{"compound": "Li4S3OH4", "space_group": "Pm", "method": "HSE06", "remark": "doubtful: the cell and its end members may not have kept one structure", "ΔE_mix vs. Ama2 LiOH and Ama2 LiSH [meV atom⁻¹]": 23.74}